Calculated properties

When the gas-phase dissociative ionization e⁻ + Nb(OMe)2 → Nb(OMe)⁺ + OCH3 + 2 e⁻ is calculated with r2SCAN-D4//ωB97X-D3(BJ) (remark: not checked against measurements), the thermodynamic threshold (T = 0 K) is 11.15 eV.

We ran DD-r2SCAN + one-dimensional multiphonon theory with HSE06 coupling on interstitial Li in quartz (silicon dioxide) [P3_221] (net magnetization 1 μB (q = 0), 0 μB (q = -1)) (remark: one charge is never the lowest (negative U); one vibration describes it poorly; such values missed their lab check badly, and real capture can be far faster) and found that its direct non-radiative multiphonon capture cross-section for electrons at 300 K, defect initially in charge state 0 is 3.1e-14 cm².

When an O atom (bonded to 2 In and 1 Ga; to 2 In and 2 Ga without the defect; 2.67 Å from the defect) at interstitial H (charge -1; as H on metal; nearest metals Ga at 1.6 Å, Zn at 2.1 Å, Ga at 2.7 Å, Ga at 3.1 Å and Ga at 3.2 Å) in amorphous oxide with a metal composition of In:Ga:Zn = 1:2:1 is calculated with r2SCAN (remark: such values missed their lab check; a learned potential made the glass; usually not the lowest form at this charge; includes a lasting rearrangement of the glass; the sign means little, as η is near 1), the C_Q(¹⁷O) is -2.87 MHz and the asymmetry ηQ of the quadrupole coupling tensor is 0.98.

We ran DD-PBE0 on HSE06 geometries on a complex of substitutional Pt and substitutional B in diamond cubic elemental silicon (charge 0, spin 1/2, about C3v symmetry, nucleus: Si with 4 Si at 2.35 to 2.37 Å, 6.14 Å from the atom with the most spin, mean of 3 alike) (remark: the isotropic part lacks core polarization) and found that its ²⁹Si isotropic hf coupling (Axx + Ayy + Azz)/3 is -20.7 MHz and its ²⁹Si anisotropic HFCC A_aniso (A∥ = A_iso + 2A_aniso) is -4.60 MHz.